Calculations on the etch step (*O)SiF3 + COF2(g) → *OCOF + SiF4(g) (COF2 breaking the last Si-O back bond; once the site has reacted with 2 HF) on a-SiO₂ (4.1 F/nm²) (four-coordinate Si site, Si-F = 1.56/1.57/1.57 Å and Si-O = 1.60 Å in the initial state, 1.60 Å bond dissociates, 1.45 nm² periodic cell) with r2SCAN+rVV10 (remark: one patch of a glass that a learned potential made; one site of one small amorphous model; the surface is metastable, as it has a lower form; charges from the smooth valence density) yield a Bader effective charge of the reacting O atom at the reaction's saddle point of -1.43 e, a Bader effective charge of the reacting Si atom at the reaction's saddle point of 3.30 e, a Bader effective charge of the reacting C atom at the reaction's saddle point of 2.26 e and a Bader effective charge of the reacting F atom at the reaction's saddle point of -0.67 e.